Calculated properties

amorphous Al₂O₃ bearing 7.2 fluorine atoms per square nanometer, surface Al atom (bonded to 4 O, and to Cl of the adsorbate; 3.1 Å below the adsorbate-free surface's top heavy atom) beside reacted HfCl4 (split into Cl3Hf (on F and O) and Cl (on Al)), coverage 0.90 per nm² by PBEsol ΔSCF on r2SCAN+rVV10 geometries (remark: its lab check passed, but had no case like this; one small patch, and a learned potential made the glass; the surface is metastable, as it has a lower form; its calibration, in a metal, may not carry over; other products may be lower) → binding energy Eb of the aluminum 2p3/2 level with respect to the vacuum level of the surface without adsorbates (calibrated to one measured line) 80.58 eV